DFT results

r2SCAN+rVV10 gives the (110) surface of Hf3Sn (space group Cmcm) a workfunction of 4.2 eV.
DFT-r2SCAN gives the (103) facet of TiW3 (space group Immm, no. 71) a workfunction of 3.9 eV.
r2SCAN+rVV10 predicts that the (110) facet of Ti3Zn2N (space group P4132, no. 213) has a workfunction of 4.0 eV.
DFT-r2SCAN predicts that the (103) facet of Ti2Cu (space group I4/mmm, no. 139) has a workfunction of 4.2 eV.
DFT-r2SCAN gives the (100) facet of Ca5Au2 (space group C2/c, no. 15) a workfunction of 2.7 eV.
DFT-r2SCAN gives the (11-1) facet of Ta5Nb5Mo2 (space group C2/m, no. 12) a workfunction of 3.9 eV.
DFT-r2SCAN predicts that the (100) surface of Ni2N (space group P4/mmm) (no spin) has a workfunction of 5.1 eV.
DFT-PBEsol predicts that the (10-12) facet of NiAs-type scandium monotelluride has a workfunction of 3.3 eV.
DFT-r2SCAN gives the (101) facet of CuIn3 (space group P21/m, no. 11) a workfunction of 4.0 eV.
DFT-r2SCAN predicts that the (10-12) facet of Ti2Co3Sn (space group P-3m1, no. 164) has a workfunction of 3.8 eV.
DFT-r2SCAN predicts that the (102) surface of TbFe2GeN (space group Cmcm) has a workfunction of 3.9 eV.
r2SCAN+rVV10 gives the (111) facet of Zr3NbO (space group Pm-3m, no. 221) a workfunction of 4.3 eV.
DFT-r2SCAN predicts that the (332) facet of Zr4CoPd (space group I422, no. 97) has a workfunction of 3.8 eV.
DFT-r2SCAN gives the (001) facet of ScTiO (space group P4/nmm, no. 129) a workfunction of 1.6 eV.
DFT-r2SCAN gives the (041) facet of Pt2PdSi (space group Cmcm, no. 63) a workfunction of 5.1 eV.
DFT-r2SCAN gives the (01-12) facet of Ba3Ru2O9 (space group R-3m, no. 166) a workfunction of 4.2 eV.